WMo2Si6 (C222) was studied in PBE0, where its calculated bandgap equals 1.1 eV.

In$_{2}$PdPt (#12) (on the lattice of PtPdCd2) was studied in PBE, where its calculated bandgap equals 0.0 eV.

Within GW (G0W0@PBE), zinc-blende silver monoiodide (-3% biaxial strain in the (001) plane) is found to have a calculated bandgap of 2.3 eV. When unstrained AgI (sphalerite, F-43m) is measured, the band gap is 2.82 eV (300 K, direct).

Within PBEsol, zinc-blende carborundum is found to have a calculated bandgap of 1.3 eV. Measurements on it find a band gap of 2.2 eV (3C, bulk).

Within r²SCAN, ZrHfSi$_{2}$O$_{8}$ (#119) (+2.4% uniaxial strain along [100]) is found to have a calculated bandgap of 5.1 eV.

Within LDA (VWN), ZrTaN2 (P-3m1) (on the lattice of ZrMoN2) is found to have a calculated bandgap of 0.0 eV.

Within GW (G0W0@PBE), barium difluoride (#225) (on the lattice of SrF2) is found to have a calculated bandgap of 10.3 eV. As measured, unstrained BaF2 (fluorite, Fm-3m) has a band gap of 10.59 eV (low temperature).

MoNbN2 (P4/mmm) was studied in RPBE, where its calculated bandgap equals 0.0 eV.

Within PBEsol, Ge$_{2}$N$_{2}$O (#36) (+0.8% biaxial strain in the (001) plane) is found to have a calculated bandgap of 2.7 eV.

Within r²SCAN, AlN (F-43m) (-1% biaxial strain in the (111) plane) is found to have a calculated bandgap of 3.9 eV. Experimentally, unstrained AlN (zincblende, F-43m) has a band gap of 5.4 eV (0 K).

Within PBE0, InGa2B2N5 (I-4m2) is found to have a calculated bandgap of 3.7 eV.

Within HSE06@PBE, Al$_{2}$AsSb (#160) (+3% shear strain between [1-100] and [0001]) is found to have a calculated bandgap of 1.2 eV.